Q: What does r2SCAN give for CaIrO3 [Pnma]?
A: The field gradient Vzz (Ca) is -2.57 ×10²¹ V/m², the field gradient's asymmetry (Ca) is 0.12, the quadrupole coupling size (Ca) is 2.54 MHz and the highest NQR line (Ca) is 0.542 MHz.

Task: estimate the r2SCAN result for SnRu5Y2B2 [P4/mbm].
Answer: field gradient Vzz (Y) 10.0 ×10²¹ V/m², field gradient's asymmetry (Y) 0.61, field gradient Vzz (Sn) 12.5 ×10²¹ V/m², field gradient's asymmetry (Sn) 0.00, field gradient Vzz (B) -0.14 ×10²¹ V/m² and field gradient's asymmetry (B) 0.86